{"compound": "FeCo2Sn3", "space_group": "#51", "method": "r²SCAN", "net spin moment [μB/atom]": 0.00}
{"compound": "MgBeSi2As4", "space_group": "#82", "system": "(100) face", "method": "r²SCAN", "IP [eV]": 4.90}
{"compound": "InTeS", "space_group": "P21/c", "method": "r2SCAN+rVV10, harmonic", "lowest zone-center optical phonon frequency from r2SCAN (imaginary modes shown as negative) [cm-1]": -15, "highest optical phonon frequency at the Gamma point calculated with r2SCAN without LO/TO splitting [cm-1]": 322, "lowest cell-doubling phonon frequency (r2SCAN, negative if imaginary) [cm-1]": -21, "softest unstable phonon frequency calculated with the r2SCAN functional (negative, or 0 if there is none) [cm-1]": -21, "highest frequency in the r²SCAN phonon dispersion [cm-1]": 326}
{"compound": "2H-barium nickelate", "method": "r²SCAN", "modulus of rigidity [GPa]": 29, "Young's modulus (Y) [GPa]": 80}
{"compound": "thallium bismuth selenide", "space_group": "#166", "method": "HSE", "calculated direct band gap [eV]": 0.50, "calculated Eg (with SOC) [eV]": 0.12}
{"compound": "CaCo2Ge2", "space_group": "I4/mmm", "method": "r²SCAN", "remark": "the magnetic order is undecided", "largest atomic magnetic moment [μ_B]": 0.55, "saturation magnetic polarisation Js [T]": 0.00, "unsigned degree of spin polarisation at EF [%]": 0.00, "ferromagnetic stabilization energy relative to the lowest competing magnetic order [meV per magnetic atom]": -1}
{"compound": "CaO3", "space_group": "#41", "method": "r²SCAN", "ρ [g/cm^3]": 3.03, "E_compound − E_competing phases [meV/atom]": 89, "energy of cohesion [eV per atom]": 4.19}
{"compound": "BaNi4O8", "space_group": "#166", "method": "HSE", "largest atomic magnetic moment [μ_B]": 1.70, "saturation magnetic polarisation Js [T]": 0.00, "ferromagnetic stabilization energy relative to the lowest competing magnetic order [meV per magnetic atom]": -3}
{"compound": "V8Cr", "space_group": "#139", "system": "(211) face", "method": "r²SCAN", "E_surf [J/m^2]": 2.72}
{"compound": "Y2GaSn", "space_group": "P21/m", "system": "(10-1) surface", "method": "r²SCAN", "E_surf [J/m^2]": 0.88}
{"compound": "CaGeF6", "space_group": "R-3", "method": "HSE", "calculated direct band gap [eV]": 9.03, "calculated Eg (with SOC) [eV]": 8.98}
{"compound": "Er3Co2Ge4", "space_group": "C2/m", "method": "r²SCAN", "bulk modulus K [GPa]": 103}